r2SCAN gives Ni2CuSn [Fm-3m] a permittivity at 633 nm (ε1) of -2.4 and a permittivity at 633 nm (ε2) of 9.6.
r2SCAN predicts that ZnPt<sub>2</sub>Hf [Pmmn, #59] has a permittivity at 633 nm (ε1) of 2.8 and a permittivity at 633 nm (ε2) of 20.
r2SCAN predicts that Co<sub>2</sub>EuSi<sub>2</sub> [I4/mmm, #139] has a permittivity at 633 nm (ε1) of 0.24 and a permittivity at 633 nm (ε2) of 14.
r2SCAN gives Pt<sub>3</sub>PdSb<sub>2</sub> [C2/m, #12] a permittivity at 633 nm (ε1) of -5.3 and a permittivity at 633 nm (ε2) of 21.